Computed values

Pt6Zn2N (space group P4/mmm) / DFT (PBEsol) (remark: without LO-TO splitting) / ω_max(Γ) 477 1/cm
Ba3PbSn2O9 (space group P-3m1) / DFT (PBEsol) / E_form -2.12 eV/atom